Simulation summary

When Si diffusing by the vacancy mechanism in copper dialuminide (CuAl<sub>2</sub>) in I4/mcm, no. 140 (substitutional on the Al site, paired with an Al vacancy, chemical potentials limited by the elemental phases or spontaneous vacancy formation, competing compounds neglected) is calculated with PBEsol on r²SCAN geometries (remark: the same calculation in r2SCAN missed its lab check; an upper bound; diffusion in real samples may be far faster), the activation energy of diffusion with equilibrium vacancies, Cu-rich is 2.05 eV and the activation energy of diffusion with equilibrium vacancies, Al-rich is 2.31 eV.